Simulation summary

Compound  System  Method  Remark  Result
W_In defect near the interface between amorphous HfO2 and the amorphous In3GaZn2O8 beneath it  1.3 Å into the amorphous In3GaZn2O8 from interface 1  TASK  one site in one model; the glass itself may hold the carrier; includes a wider rearrangement of the stack; the same calculation in HSE06 missed its lab check  +3/+1 trap level above the valence band edge of amorphous In3GaZn2O8 1.62 eV; +1/0 trap level above the valence band edge of amorphous In3GaZn2O8 2.02 eV
hydrogen interstitial close to the amorphous Al2O3/amorphous In3GaZn2O8 interface  0.5 Å into the amorphous Al2O3 from interface 2, bonded to 1 O at charge +1, bonded to 1 In + 1 Zn at charge -1  r²SCAN  one site in one model; a metastable level in HSE06; the same calculation in HSE06 missed its lab check  0/-1 trap level above the valence band edge of amorphous In3GaZn2O8 0.43 eV